Computed values

Formula; Case; Theory; VBM depth below vacuum [eV]
ScAlN2; (11-20)-cut slab, ~8 Å thick ({110} of the parent cubic lattice), outermost Al replaced by Ga; DFT (PBEsol); 3.77